Computed values

With DFT-HSE06, we obtain for the (0001) surface of Fe4Co3 (R-3m) (5.7 Å film) (remark: doubtful: it includes the strain energy of another functional's geometry) an E_surf of 2.41 J/m2.